DFT results

| formula | case | functional | remark | initial-state O 1s core-level shift (CLS) from the mean O binding energy in the defect-free film [eV] | change in the atom's initial-state O 1s binding energy on introducing the defect [eV] |
|---|---|---|---|---|---|
| In-Ga-O in the amorphous phase (In:Ga at. ratio 1:1) | O atom (bonded to 3 In and 1 Ga; 3.29 Å from the defect) at interstitial H (charge -1; as H on metal; nearest metals Ga at 1.7 Å, Ga at 2.0 Å, In at 3.1 Å, In at 3.1 Å and In at 3.3 Å) | r2SCAN | not checked against measurements; a learned potential made the glass; usually not the lowest form at this charge; without the cell's charged background, about 0.2 eV higher per unit of positive charge; with the core hole its sign may differ | 0.62 | -0.01 |
| In-Zn-O in the amorphous phase (In:Zn at. ratio 2:1) | O atom (bonded to 3 In and 1 Zn; 3.94 Å from the defect) at interstitial H (charge -1; as a hydroxyl; nearest metals Zn at 2.1 Å, Zn at 2.4 Å, In at 2.7 Å, In at 2.8 Å and In at 2.9 Å) | r2SCAN | not checked against measurements; a learned potential made the glass; it may ionize in a larger cell; metals trap two of the electrons, and in HSE06 such forms are almost never as stable as charge +1; without the cell's charged background, about 0.2 eV higher per unit of positive charge; with the core hole its sign may differ | -0.04 | 0.03 |
| amorphous In-Ga oxide (In:Ga = 1:5) | O atom (bonded to 1 In and 2 Ga; 3.31 Å from the defect) at an O vacancy (charge 0; the missing O was bonded to 3 Ga; nearest metals Ga at 1.5 Å, Ga at 1.7 Å, Ga at 1.9 Å, Ga at 3.6 Å and Ga at 3.6 Å) | r2SCAN | not checked against measurements; a learned potential made the glass; with the core hole its sign may differ | 0.22 | 0.27 |
| In-Zn-O in the amorphous phase (In:Zn at. ratio 5:1) | O atom (bonded to 3 In; to 4 In without the defect; 3.45 Å from the defect) at an O vacancy holding one H (charge +1; as H on metal; the missing O was bonded to 2 In and 1 Zn; nearest metals Zn at 1.9 Å, In at 2.2 Å, In at 2.5 Å, Zn at 3.2 Å and In at 3.2 Å) | r2SCAN | not checked against measurements; a learned potential made the glass; without the cell's charged background, about 0.2 eV higher per unit of positive charge; with the core hole its sign may differ | 0.26 | -0.05 |
| In-Ga-O in the amorphous phase (In:Ga at. ratio 2:1) | O atom (bonded to 1 In and 2 Ga; 3.23 Å from the defect) at an O vacancy holding two H (charge +2; as one H on metal and a hydroxyl; the missing O was bonded to 2 In and 2 Ga; nearest metals Ga at 1.8 Å, Ga at 1.9 Å, In at 2.7 Å, In at 3.2 Å and Ga at 3.5 Å) | r2SCAN | not checked against measurements; a learned potential made the glass; includes a lasting rearrangement of the glass; without the cell's charged background, about 0.2 eV higher per unit of positive charge; with the core hole its sign may differ | 0.31 | 0.44 |
| non-crystalline In–Ga–Zn oxide with [In]:[Ga]:[Zn] = 1:2:1 | O atom (bonded to 1 In, 1 Ga and 1 Zn; 2.82 Å from the defect) at interstitial H (charge +1; as a hydroxyl; nearest metals In at 2.6 Å, Zn at 2.7 Å, In at 2.8 Å, Zn at 2.9 Å and In at 3.0 Å) | r2SCAN | not checked against measurements; a learned potential made the glass; without the cell's charged background, about 0.2 eV higher per unit of positive charge; with the core hole its sign may differ | -0.41 | 0.21 |
| Ga-Zn-O in the amorphous phase (Ga:Zn at. ratio 1:5) | O atom (bonded to 1 Ga and 2 Zn; 3.67 Å from the defect) at interstitial H (charge -1; as H on metal; nearest metals Zn at 1.7 Å, Ga at 1.8 Å, Zn at 2.2 Å, Zn at 3.0 Å and Zn at 3.1 Å) | r2SCAN | not checked against measurements; a learned potential made the glass; usually not the lowest form at this charge; without the cell's charged background, about 0.2 eV higher per unit of positive charge; with the core hole its sign may differ | -0.73 | -0.23 |
| non-crystalline In–Ga–Zn oxide with [In]:[Ga]:[Zn] = 2:1:3 | O atom (neighbours Ga at 1.90 Å (which has 4 O), Zn at 1.91 Å (4 O), In at 2.08 Å (5 O); 3.68 Å from the defect) at interstitial H (charge -1; as H on metal; nearest metals Zn at 1.7 Å, Ga at 1.8 Å, In at 2.6 Å, Ga at 3.0 Å and Zn at 3.0 Å) | r2SCAN | not checked against measurements; a learned potential made the glass; usually not the lowest form at this charge; without the cell's charged background, about 0.2 eV higher per unit of positive charge; with the core hole its sign may differ | -0.41 | -0.33 |
| non-crystalline In–Ga–Zn oxide with [In]:[Ga]:[Zn] = 3:2:1 | O atom (bonded to 3 In; 3.49 Å from the defect) at interstitial H (charge -1; as a hydroxyl; nearest metals Ga at 2.4 Å, Ga at 2.5 Å, In at 2.6 Å, In at 2.9 Å and Ga at 3.3 Å) | r2SCAN | not checked against measurements; a learned potential made the glass; metals trap two of the electrons, and in HSE06 such forms are almost never as stable as charge +1; without the cell's charged background, about 0.2 eV higher per unit of positive charge; with the core hole its sign may differ | -0.19 | 0.03 |
| In-Ga-O in the amorphous phase (In:Ga at. ratio 1:2) | O atom (bonded to 1 In and 2 Ga; to 2 In and 1 Ga without the defect; 1.63 Å from the defect) at an O vacancy with one H 3.4 Å away (charge +1; as H on metal; the missing O was bonded to 1 In and 3 Ga; the metals nearest to the vacant site are Ga at 1.8 Å, Ga at 2.0 Å, Ga at 2.2 Å, In at 2.7 Å and Ga at 3.3 Å) | r2SCAN | not checked against measurements; a learned potential made the glass; without the cell's charged background, about 0.2 eV higher per unit of positive charge; with the core hole its sign may differ | -0.09 | 0.36 |
| Ga-Zn-O in the amorphous phase (Ga:Zn at. ratio 2:1) | O atom (bonded to 2 Ga and 1 Zn; 3.24 Å from the defect) at an O vacancy with one H 2.6 Å away (charge -1; as H on metal; the missing O was bonded to 3 Ga; the metals nearest to the vacant site are Ga at 1.4 Å, Ga at 1.6 Å, Ga at 2.2 Å, Ga at 3.4 Å and Zn at 3.4 Å) | r2SCAN | not checked against measurements; a learned potential made the glass; metals trap two of the electrons; without the cell's charged background, about 0.2 eV higher per unit of positive charge; with the core hole its sign may differ | -0.23 | -0.23 |
| amorphous InGaZnO4 | O atom (bonded to 2 In and 1 Zn; 2.89 Å from the defect) at an O vacancy with one H 3.5 Å away (charge -1; as H on metal; the missing O was bonded to 3 In and 1 Ga; the metals nearest to the vacant site are In at 1.6 Å, In at 1.8 Å, In at 2.2 Å, Zn at 3.5 Å and Ga at 3.6 Å) | r2SCAN | not checked against measurements; a learned potential made the glass; metals trap two of the electrons, and in HSE06 such forms are almost never as stable as charge +1; without the cell's charged background, about 0.2 eV higher per unit of positive charge; with the core hole its sign may differ | -0.50 | -0.18 |
| non-crystalline In–Ga–Zn oxide with [In]:[Ga]:[Zn] = 1:1:2 | O atom (bonded to 2 Ga and 1 Zn; 3.18 Å from the defect) at an O vacancy (charge +2; the missing O was bonded to 4 Zn; nearest metals Zn at 2.2 Å, Zn at 2.5 Å, Zn at 2.6 Å, Ga at 3.3 Å and Ga at 3.6 Å) | r2SCAN | not checked against measurements; a learned potential made the glass; without the cell's charged background, about 0.2 eV higher per unit of positive charge; with the core hole its sign may differ | 0.74 | 0.18 |
| Ga-Zn-O in the amorphous phase (Ga:Zn at. ratio 1:1) | O atom (bonded to 3 Ga; 2.94 Å from the defect) at interstitial H (charge -1; as H on metal; nearest metals Zn at 1.7 Å, Ga at 1.8 Å, Zn at 3.1 Å, Zn at 3.2 Å and Ga at 3.2 Å) | r2SCAN | not checked against measurements; a learned potential made the glass; usually not the lowest form at this charge; without the cell's charged background, about 0.2 eV higher per unit of positive charge; with the core hole its sign may differ | 0.10 | -0.21 |
| Ga-Zn-O in the amorphous phase (Ga:Zn at. ratio 5:1) | O atom (bonded to 3 Ga; 2.79 Å from the defect) at an O vacancy (charge 0; the missing O was bonded to 2 Ga and 1 Zn; nearest metals Ga at 1.6 Å, Ga at 1.6 Å, Zn at 2.3 Å, Ga at 2.9 Å and Ga at 3.2 Å) | r2SCAN | not checked against measurements; a learned potential made the glass; with the core hole its sign may differ | 0.17 | -0.10 |
| glassy Ga2O3 | O atom (bonded to 3 Ga; to 2 Ga without the defect; 2.47 Å from the defect) at interstitial H (charge -1; as H on metal; nearest metals Ga at 1.7 Å, Ga at 1.8 Å, Ga at 2.6 Å, Ga at 2.9 Å and Ga at 3.2 Å) | r2SCAN | not checked against measurements; a learned potential made the glass; usually not the lowest form at this charge; without the cell's charged background, about 0.2 eV higher per unit of positive charge; with the core hole its sign may differ | -0.32 | 0.04 |
| In-Zn-O in the amorphous phase (In:Zn at. ratio 1:5) | O atom (bonded to 1 In and 3 Zn; 2.95 Å from the defect) at an O vacancy holding two H (charge +2; as one H on metal and a hydroxyl; the missing O was bonded to 4 Zn; nearest metals Zn at 1.9 Å, Zn at 2.0 Å, Zn at 2.2 Å, Zn at 2.4 Å and Zn at 2.7 Å) | r2SCAN | not checked against measurements; a learned potential made the glass; without the cell's charged background, about 0.2 eV higher per unit of positive charge; with the core hole its sign may differ | 0.07 | 0.28 |
| non-crystalline In–Ga–Zn oxide with [In]:[Ga]:[Zn] = 5:1:3 | O atom (bonded to 1 In, 1 Ga and 1 Zn; 2.73 Å from the defect) at interstitial H (charge -1; as a hydroxyl; nearest metals Ga at 2.3 Å, Zn at 2.4 Å, In at 2.7 Å, Zn at 2.8 Å and In at 2.9 Å) | r2SCAN | not checked against measurements; a learned potential made the glass; it may ionize in a larger cell; metals trap two of the electrons, and in HSE06 such forms are almost never as stable as charge +1; includes a lasting rearrangement of the glass; without the cell's charged background, about 0.2 eV higher per unit of positive charge; with the core hole its sign may differ | -0.17 | 0.51 |
| In-Zn-O in the amorphous phase (In:Zn at. ratio 1:2) | O atom (bonded to 4 Zn; 3.37 Å from the defect) at interstitial H (charge -1; as H on metal; nearest metals Zn at 1.7 Å, Zn at 1.7 Å, Zn at 2.6 Å, Zn at 2.7 Å and Zn at 2.9 Å) | r2SCAN | not checked against measurements; a learned potential made the glass; usually not the lowest form at this charge; includes a lasting rearrangement of the glass; without the cell's charged background, about 0.2 eV higher per unit of positive charge; with the core hole its sign may differ | -0.02 | 0.15 |
| non-crystalline In–Ga–Zn oxide with [In]:[Ga]:[Zn] = 2:3:1 | O atom (bonded to 3 Ga; 3.94 Å from the defect) at interstitial H (charge -1; as H on metal; nearest metals In at 1.9 Å, In at 2.0 Å, Ga at 2.7 Å, In at 3.1 Å and Zn at 3.2 Å) | r2SCAN | not checked against measurements; a learned potential made the glass; usually not the lowest form at this charge; includes a lasting rearrangement of the glass; without the cell's charged background, about 0.2 eV higher per unit of positive charge; with the core hole its sign may differ | 0.33 | -0.21 |
| non-crystalline In–Ga–Zn oxide with [In]:[Ga]:[Zn] = 4:1:1 | O atom (bonded to 3 In; 3.97 Å from the defect) at interstitial H (charge -1; as H on metal; nearest metals Ga at 1.6 Å, In at 2.0 Å, In at 3.1 Å, In at 3.3 Å and In at 3.4 Å) | r2SCAN | not checked against measurements; a learned potential made the glass; usually not the lowest form at this charge; includes a lasting rearrangement of the glass; without the cell's charged background, about 0.2 eV higher per unit of positive charge; with the core hole its sign may differ | -0.65 | -0.08 |
| non-crystalline In–Ga–Zn oxide with [In]:[Ga]:[Zn] = 5:1:6 | O atom (bonded to 2 In and 2 Zn; 3.62 Å from the defect) at interstitial H (charge +1; as a hydroxyl; nearest metals Zn at 2.5 Å, Zn at 2.5 Å, Zn at 2.5 Å, Zn at 2.6 Å and Zn at 2.8 Å) | r2SCAN | not checked against measurements; a learned potential made the glass; includes a lasting rearrangement of the glass; without the cell's charged background, about 0.2 eV higher per unit of positive charge; with the core hole its sign may differ | -0.05 | 0.12 |
| non-crystalline In–Ga–Zn oxide with [In]:[Ga]:[Zn] = 1:4:1 | O atom (of a hydroxyl; neighbours Ga at 1.84 Å (which has 4 O), Zn at 2.05 Å (4 O); H at 0.981 Å; 0.98 Å from the defect) at interstitial H (charge +1; as a hydroxyl; nearest metals Ga at 2.4 Å, Zn at 2.5 Å, Ga at 3.1 Å, Ga at 3.2 Å and Ga at 3.3 Å) | r2SCAN | not checked against measurements; a learned potential made the glass; includes a lasting rearrangement of the glass; without the cell's charged background, about 0.2 eV higher per unit of positive charge; with the core hole its sign may differ | 0.79 | 1.39 |
| non-crystalline In–Ga–Zn oxide with [In]:[Ga]:[Zn] = 1:1:4 | O atom (bonded to 1 Ga and 2 Zn; 3.01 Å from the defect) at an O vacancy holding one H (charge +1; as H on metal; the missing O was bonded to 1 In and 2 Zn; nearest metals Zn at 1.7 Å, Zn at 1.7 Å, Zn at 2.8 Å, In at 3.0 Å and In at 3.3 Å) | r2SCAN | not checked against measurements; a learned potential made the glass; includes a lasting rearrangement of the glass; without the cell's charged background, about 0.2 eV higher per unit of positive charge; with the core hole its sign may differ | -0.29 | -0.01 |